DFT results

amorphous Si13Ge5Se82 by r2SCAN with HSE06's shift (remark: a learned potential made the glass; this method failed a lab check: Tauc gap, between like materials) -> calculated Tauc gap 1.79 eV
amorphous 41.5Al2O3·51.9HfO2·6.7Nb2O5 by r2SCAN+rVV10 (remark: a learned potential made the glass) -> density 5.896 g/cm³, Young's modulus 153 GPa, mean coordination of the cations 5.37, mean bond length 1.951 Å, formation energy -3.36 eV/atom
amorphous Al51Zr30La19 oxide by r2SCAN with HSE06's shift (remark: a learned potential made the glass) -> calculated Tauc gap 5.51 eV, refractive index at 633 nm 1.916
amorphous B57P24Ca19 oxide by DFT (r2SCAN) (remark: a learned potential made the glass) -> static dielectric constant 5.72
a-Si0.76Y0.16Ti0.08O1.469N0.301 by a learned potential -> density 2.919 g/cm³, number density 72.54 atoms/nm³, mean coordination of the cations 4.412
a-Si0.87Al0.13O1.766N0.113 by r2SCAN with HSE06's shift (remark: a learned potential made the glass) -> calculated Tauc gap 6.65 eV, refractive index at 633 nm 1.538
amorphous Ge49Sb20Se31 by r2SCAN with HSE06's shift (remark: a learned potential made the glass) -> refractive index at 1550 nm 4.421
amorphous 61SnO2·24ZnO·15SiO2 by r2SCAN with HSE06's shift (remark: a learned potential made the glass) -> calculated Tauc gap 2.60 eV, refractive index at 633 nm 1.965
amorphous 65.3In2O3·24.8HfO2·9.9SnO2 by r2SCAN with HSE06's shift (remark: a learned potential made the glass) -> refractive index at 633 nm 2.107
amorphous 56.2In2O3·29.7ZnO·14.1HfO2 by r2SCAN+rVV10 (remark: a learned potential made the glass) -> density 6.982 g/cm³, Young's modulus 112 GPa, mean coordination of the cations 5.44, mean bond length 2.130 Å, formation energy -1.94 eV/atom
amorphous 67Al2O3·33Ta2O5 by r2SCAN with HSE06's shift (remark: a learned potential made the glass) -> calculated Tauc gap 5.00 eV, refractive index at 633 nm 1.847
amorphous As23Ge5Se72 by r2SCAN with HSE06's shift (remark: a learned potential made the glass; this method failed a lab check: Tauc gap, between like materials) -> calculated Tauc gap 1.58 eV
amorphous 76.5ZnO·23.5In2O3 by DFT (r2SCAN) (remark: a learned potential made the glass) -> static dielectric constant 12.6
a-Ge19Se49S32 by DFT (r2SCAN) (remark: a learned potential made the glass) -> static dielectric constant 6.51
a-Si13Sb51Te36 by r2SCAN with HSE06's shift (remark: a learned potential made the glass; this method failed a lab check: Tauc gap, between like materials) -> calculated Tauc gap 0.452 eV
a-Ga28Sb27Te39Se6 by r2SCAN with HSE06's shift (remark: a learned potential made the glass; this method failed a lab check: Tauc gap, between like materials) -> calculated Tauc gap 0.630 eV